Calculated properties

Q: What does DFT (r2SCAN) give for Cu2AgAl3 (P4/mmm)?
A: The lattice constant a is 2.858 Å, the lattice constant c is 10.41 Å, the density is 6.168 g/cm³, the mean distance to the nearest neighbour is 2.615 Å and the mean distance from Ag to its 8 nearest neighbours is 2.861 Å.